Calculated properties

rev-vdW-DF2 run on Cu6Sr2As5 [I4/mmm], (101) surface, 8.2 Å film (remark: doubtful: it includes the strain energy of another functional's geometry) finished: surface energy = 0.8 J/m²